Computed values

Crystal, System, Method, Remark, Formation energy (charge +1) [eV]
Ga vacancy near the pseudomorphic Al0.25Ga0.75N/GaN(0001) interface, "1.6 Å into the Al0.25Ga0.75N from interface 1, the Ga face, (0001), of GaN against Al0.25Ga0.75N, at a site bonded to 4 N, Fermi level at the VBM of GaN, against α-Ga", HISS, one site in one model; a broken-symmetry spin state; a hybrid's energy for a metal is a doubtful reference; not checked against measurements, 6.68